the cesium potassium cobalt chloride CsKCoCl₄ (space group No. 11) was studied in r²SCAN+U+rVV10, where its formation energy per atom equals -1.8 eV/atom.

SrGeIrO5 (space group C2/c) was studied in r2SCAN meta-GGA, where its formation energy per atom equals -1.9 eV/atom.

MoNi₄Pd intermetallic (space group No. 216) was studied in r2SCAN meta-GGA, where its formation energy per atom equals 0.0 eV/atom.

Within r²SCAN+rVV10, Ba₂OS (space group No. 36) is found to have a formation energy per atom of -2.5 eV/atom.

La2Ni2Cu (space group P4/mbm) was studied in r2SCAN meta-GGA, where its formation energy per atom equals -0.2 eV/atom.

Within r2SCAN meta-GGA, WCoRh2 (space group Amm2) is found to have a formation energy per atom of -0.1 eV/atom.

Tl3ScSb2S6 (space group C2/m) was studied in r²SCAN+rVV10, where its formation energy per atom equals -0.8 eV/atom.

Sr6IrAu3 (space group P21/c) was studied in r2SCAN meta-GGA, where its formation energy per atom equals -0.5 eV/atom.